First-principles data

Within PBEsol, BBa$_3$O$_3$P (#194) ((0001) in-plane biaxial strain of +1%) is found to have a static ε$_r$ of 16.8.

Within PBEsol, O$_6$PtSeSr$_2$ (#12) (with the lattice vectors of Sr$_2$PtTeO$_6$) is found to have a static ε$_r$ of 12.3.

Within PBE, HfPtSi (#216) (with the lattice vectors of TiPtSi) is found to have a static ε$_r$ of 17.7.

Within PBE, rock salt MgSe is found to have a static ε$_r$ of 19.3.

Within PBEsol, YLuO3 (P3m1) (on the lattice of LaLuO3) is found to have a static ε$_r$ of 37.6.

Ba$_2$HfO$_6$Zr (#123) (P = 1.5 GPa) was studied in PBEsol, where its static ε$_r$ equals 51.0.

Al$_2$CS (#160) ((0001) in-plane biaxial strain of -2%) was studied in PBE, where its static ε$_r$ equals 11.1.

Within PBEsol, MgO$_2$Zn (#31) ((001) in-plane biaxial strain of +1%) is found to have a static ε$_r$ of 7.4.

rutile F$_2$Mg (uniaxial strain ε = -0.8% along [110]) was studied in PBE, where its static ε$_r$ equals 5.4. In experiments on unstrained F2Mg (P42/mnm), the static permittivity is 5 (bulk value).

zinc blende GaN (#216) ((001) in-plane biaxial strain of +2.4%, no out-of-plane cell relaxation) was studied in PBEsol, where its static ε$_r$ equals 11.4. When unstrained GaN (zincblende, F-43m) is measured, the static permittivity is 9.4 (300 K).

Within PBEsol, Mg3ZnO4 (Cmmm) (+2.4% biaxial strain in the (001) plane, other dimensions held) is found to have a static ε$_r$ of 15.5.

AlInP$_2$ (#156) ((11$\bar{2}$0) in-plane biaxial strain of +2%, no out-of-plane cell relaxation) was studied in PBEsol (remark: doubtful), where its static ε$_r$ equals 12.3.